Within r2SCAN meta-GGA, AlTi4N2S [P-6m2] is found to have an average Bader volume per Al atom of 22.0 Å³, an average Bader volume per Ti atom of 9.5 Å³, an average Bader volume per N atom of 11.7 Å³ and an average Bader volume per S atom of 17.8 Å³.

Within r2SCAN+rVV10, KIrH2Cl8 [P-1] is found to have an average Bader volume per K atom of 22.1 Å³, an average Bader volume per Ir atom of 13.4 Å³, an average Bader volume per H atom of 3.4 Å³ and an average Bader volume per Cl atom of 27.9 Å³.

LiSnCl3 [R3c] was studied in r2SCAN+rVV10, where its average Bader volume per Li atom equals 3.5 Å³, its average Bader volume per Sn atom equals 26.0 Å³ and its average Bader volume per Cl atom equals 30.6 Å³.

Within r2SCAN+U+rVV10, K2MoBr4Cl2 [C2/m] is found to have an average Bader volume per K atom of 22.0 Å³, an average Bader volume per Mo atom of 13.1 Å³, an average Bader volume per Br atom of 35.9 Å³ and an average Bader volume per Cl atom of 30.0 Å³.